DFT results

| Formula | Space group | Case | Method | Remark | Shortest interatomic distance d(Ca–F) at the highest stress for pairs that were neighbours before straining [Å] | max. Ca-F interatomic distance at max. stress (zero-strain neighbor list) [Å] | Shortest interatomic distance d(F–F) at the highest stress for pairs that were neighbours before straining [Å] | Maximum F-F distance at maximum stress among pairs that are neighbors at zero strain [Å] |
|---|---|---|---|---|---|---|---|---|
| calcium fluoride (CaF2) | Fm-3m | fluorite-type structure, in shear on (111) along [11-2], other stresses relaxed | DFT-r2SCAN | past the first instability in r2SCAN | 2.27 | 2.67 | 2.46 | 2.94 |